First-principles data

Task: estimate the rev-vdW-DF2 result for monoclinic Ti2TeSe6 [C2/m].
Answer: formation energy from the elements -0.73 eV/atom

Q: What does HSE06 give for orthorhombic W6TeS3 [Amm2] (remark: doubtful: it includes the strain energy of another functional's geometry)?
A: The formation energy from the elements is 0.14 eV/atom.

Q: What does PET-OMat-S (machine-learned potential) give for trigonal MoNi3Si5 [P3m1]?
A: The formation energy from the elements is -0.27 eV/atom.

Q: What does PBEsol give for Li3NpS4 [Fmmm]?
A: The formation energy from the elements is -1.25 eV/atom.

Task: estimate the RPA@r²SCAN result for monoclinic CaTiP2O8 [C2/m].
Answer: formation energy from the elements -2.86 eV/atom

Task: estimate the LDA result for tetragonal Ti2Ge [I4/mcm] (remark: doubtful: it includes the strain energy of another functional's geometry).
Answer: formation energy from the elements -0.63 eV/atom

Task: estimate the SCAN result for trigonal Hf2WSi3C6 [P3m1] (remark: doubtful: it includes the strain energy of another functional's geometry).
Answer: formation energy from the elements -0.02 eV/atom

Task: estimate the PBEsol result for SrLiZnAs2 [I-4m2].
Answer: formation energy from the elements -0.72 eV/atom

Q: What does SCAN+rVV10 give for MoSn2 [Fddd] (remark: doubtful: it includes the strain energy of another functional's geometry)?
A: The formation energy from the elements is 0.01 eV/atom.

Task: estimate the MS2 result for tetragonal SrRu2Ga2 [I4/mmm].
Answer: formation energy from the elements -0.15 eV/atom

Q: What does LDA give for monoclinic ZrTi2GeO8 [Cm] (remark: doubtful: it includes the strain energy of another functional's geometry)?
A: The formation energy from the elements is -3.10 eV/atom.

Task: estimate the r2SCAN result for Ca3PClBr2 [P4/mmm].
Answer: formation energy from the elements -2.17 eV/atom

Task: estimate the PBEsol result for Zn2GeVAs4 [I-42m] (remark: not the ground state).
Answer: formation energy from the elements 0.00 eV/atom

Q: What does rVV10 give for monoclinic C25H23NS [C2]?
A: The formation energy from the elements is -0.09 eV/atom.

Q: What does AM05 give for monoclinic CoPtRu6Si8 [Pm] (remark: doubtful: it includes the strain energy of another functional's geometry)?
A: The formation energy from the elements is -0.64 eV/atom.

Q: What does SevenNet-l3i5 (machine-learned potential) give for NiCN2 [Cmcm]?
A: The formation energy from the elements is 0.25 eV/atom.

Q: What does WC give for hexagonal ZrSi2 [P6_422] (remark: doubtful: it includes the strain energy of another functional's geometry)?
A: The formation energy from the elements is -0.60 eV/atom.
In the lab, ZrSi2 (Cmcm) shows a formation enthalpy of -162 kJ/mol.

Q: What does PBEsol give for rhombohedral Pb4Sn3Se2Te5 [R3m]?
A: The formation energy from the elements is -0.38 eV/atom.

Q: What does PET-OMat-S (machine-learned potential) give for orthorhombic IrPtCuAl3 [Cmmm]?
A: The formation energy from the elements is -0.70 eV/atom.

Task: estimate the r²SCAN+rVV10 result for monoclinic SiSbTe3 [Cm] (Cm order with 63% unlike pairs).
Answer: formation energy from the elements 0.00 eV/atom

Q: What does PBEsol give for tetragonal Pt3AuGa4 [P4/mmm]?
A: The formation energy from the elements is -0.40 eV/atom.

Q: What does rMS-RPBEl give for tetragonal Nb8Ga [I4/mmm] (remark: doubtful: it includes the strain energy of another functional's geometry)?
A: The formation energy from the elements is -0.08 eV/atom.

Q: What does LDA give for rhombohedral LaCuS3 [R-3c]?
A: The formation energy from the elements is -1.23 eV/atom.

Q: What does PBEsol give for tetragonal V2Ag5 [I4/mmm]?
A: The formation energy from the elements is 0.14 eV/atom.

Q: What does PET-OMat-S (machine-learned potential) give for Ni2CuAl4 [I4/mmm]?
A: The formation energy from the elements is -0.20 eV/atom.

Q: What does PBEsol give for TiVGe [I4/mmm]?
A: The formation energy from the elements is -0.63 eV/atom.

Q: What does PBEsol give for orthorhombic CaFeOTe [Cmcm]?
A: The formation energy from the elements is -1.36 eV/atom.

Q: What does PBEsol give for monoclinic Fe5Co2Ni5 [C2/m]?
A: The formation energy from the elements is -0.01 eV/atom.

Q: What does PBEsol give for rhombohedral SnGe3O4 [R-3m]?
A: The formation energy from the elements is -0.98 eV/atom.

Task: estimate the N12 result for tetragonal V3MoC4 [I4/mmm] (remark: doubtful: it includes the strain energy of another functional's geometry).
Answer: formation energy from the elements -0.32 eV/atom

Q: What does r2SCAN give for MgAg3 [Pmmn]?
A: The formation energy from the elements is -0.13 eV/atom.

Q: What does r²SCAN+rVV10 give for orthorhombic VRuNiSi3 [Pmm2]?
A: The formation energy from the elements is -0.38 eV/atom.